1. InGaZnO4 (amorphous, low density, 5.53 g/cm³), Zn atom (bonded to 5 O at 1.94 to 2.18 Å), sample 5, generated by quenching, no defect introduced: HSE06 on r²SCAN geometries (remark: such values missed their lab check; a learned potential made the glass; the sign means little, as η is near 1) ⁶⁷Zn quadrupolar coupling constant C_Q -19.1 MHz